* Na7Mg8CdOF23 in P1, (101) surface: r2SCAN+rVV10 surface energy γ 0.8 J m⁻²
* YCuSe2 in P3m1, (0001) surface: r2SCAN (remark: may be polar) surface energy γ 0.5 J m⁻²
* perovskite CaMoO3(110) surface: r2SCAN (remark: perhaps lowered by a distortion) surface energy γ 1.4 J m⁻²
* Ca5O10Si2(100) surface in P2_1/c, #14: r2SCAN (remark: may be polar) surface energy γ 1.2 J m⁻²
* LaThB4C2 in R-3m, (10-17) surface: PBEsol surface energy γ 1.7 J m⁻²
* W4Ni2Rh3Ir7 in P-4m2, (114) surface, no spin: r2SCAN surface energy γ 2.5 J m⁻²
* pyrochlore cadmium pyrotantalate(110) surface: r2SCAN surface energy γ 1.3 J m⁻²
* CdCu2Mg3Rh2Sb4(114) surface in P-4m2, #115: r2SCAN+rVV10 surface energy γ 1.1 J m⁻²
* BeNa3P3Zn2(001) surface in Cmcm, #63: r2SCAN surface energy γ 0.6 J m⁻²
* Ag3Al5S9(26-1) surface in C2, #5: r2SCAN+rVV10 surface energy γ 0.7 J m⁻²
* Fe3ScSi2(10-10) surface in P6/mmm, #191: r2SCAN surface energy γ 2.2 J m⁻²
* Ru4SnGe2Si in P1, (101) surface: r2SCAN surface energy γ 1.8 J m⁻²
* ZrSn3O8 in P2/m, (201) surface: r2SCAN surface energy γ 1.4 J m⁻²
* CdMgS2(332) surface in I-42d, #122: r2SCAN surface energy γ 0.5 J m⁻²
* LaBi2O4I in P4/mmm, (001) surface: r2SCAN (remark: may be polar) surface energy γ 0.8 J m⁻²
* Ca7HgO8 in Fm-3m, (110) surface: r2SCAN surface energy γ 1.7 J m⁻²
* ZrP2 (zirconium diphosphide) in Pnma, #62, (111) surface plane: r2SCAN surface energy γ 1.2 J m⁻²
* GaAs in P31m, (11-20) surface: r2SCAN+rVV10 surface energy γ 1.0 J m⁻²; vs measured: GaAs (zinc-blende, F-43m): surface energy 0.86 J/m² ((110) face)
* Sb4TiV(112) surface in P4/mcc, #124: r2SCAN surface energy γ 0.7 J m⁻²
* Ti2Ta3W2N8 in P-6m2, (0001) surface: r2SCAN surface energy γ 0.7 J m⁻²
* HfO4Pb2(100) surface in P4_2/mbc, #135: r2SCAN surface energy γ 0.4 J m⁻²
* Ti5Si4 in P41212, (302) surface: r2SCAN surface energy γ 2.1 J m⁻²
* La3Si6N11 in P4bm, (101) surface: r2SCAN surface energy γ 2.0 J m⁻²
* Al3C3Y(110) surface in Pbca, #61: r2SCAN surface energy γ 2.0 J m⁻²
* Hf27Li9N32(0001) surface in R-3m, #166: r2SCAN surface energy γ 0.4 J m⁻²
* Ru2PtAl4 in I4/mmm, (110) surface: r2SCAN surface energy γ 1.9 J m⁻²
* CoMnNaO4(010) surface in Pmmn, #59: r2SCAN surface energy γ 0.7 J m⁻²
* In5Te(01-13) surface in P-3m1, #164: r2SCAN+rVV10 surface energy γ 0.5 J m⁻²
* Ac2GaAlO6 in P4/mmm, (112) surface: r2SCAN surface energy γ 1.5 J m⁻²
* Ga36AsN35 in P3m1, (10-10) surface: r2SCAN surface energy γ 1.6 J m⁻²
* BiCuI2S(01-14) surface in P3m1, #156: r2SCAN+rVV10 surface energy γ 0.3 J m⁻²
* BaCuInS3(011) surface in Cmcm, #63: r2SCAN+rVV10 surface energy γ 0.6 J m⁻²